Calculated properties

Task: estimate the MACE-MPA-0+D3(BJ) (machine-learned potential) result for Sn<sub>2</sub>TeSe<sub>6</sub> (space group P-31m, #162).
Answer: formation energy -0.3 eV per atom

Q: What does LDA give for TiNi<sub>2</sub>Si<sub>3</sub> (space group I4/mmm, #139) (remark: doubtful: it includes the strain energy of another functional's geometry)?
A: The formation energy is -0.6 eV per atom.